Computed values

When the α-PbO$_2$-type polymorph of TiO$_2$ with 2 substitutional Dy (Ti site) and 1 O vacancy per 8 TiO$_2$ units (lowest-energy configuration found, zero stress) is calculated with DFT (LDA) (remark: the same calculation in r2SCAN+rVV10 missed its lab check; the α-PbO2-type cell is probably only metastable; the α-PbO2-type cell is partly reconstructed; these methods wrongly put other TiO2 phases below rutile; the α-PbO2-type cell's phonons weren't tested), the energy relative to the rutile phase is -142.7 meV per formula unit. We ran r²SCAN+rVV10 on r²SCAN geometries on cleavage fracture on a (111) plane decorated with Zn_Al substitutional defects in Al in Fm$\bar{3}$m (Zn areal density 3.63 nm⁻², i.e. 1 per 4 in-plane primitive cells, uncharged cell, interlayer spacing 2.30 Å at the cut) (remark: not checked against measurements) and found that its change in the rigid work of separation per Zn atom (from the pure crystal's) is -0.07 eV, its peak traction (in rigid separation, estimated at r2SCAN's peak opening) is 13.7 GPa and its relative change in the peak traction (from the pure crystal's, estimated at r2SCAN's peak opening) is -2.1 %.